First-principles data

- TiSb₃P (Pm), uniaxial strain ∥ [010]: +2%: GGA-PBEsol electronic DOS in a window of about ±0.2 eV centered on the Fermi energy 0.703 states/eV per atom, stress along the uniaxial loading direction (positive for tension) 1.568 GPa